Calculated properties

| crystal | case | theory | remark | (+/2+) double donor level above the valence band [eV] | (-/+) transition level above the valence band [eV] |
|---|---|---|---|---|---|
| Cu_i in amorphous LaAlO3 | mean over cells' lowest sites | PBEsol on r²SCAN geometries | not checked against measurements; a learned potential made the glass | 0.86 | 2.88 |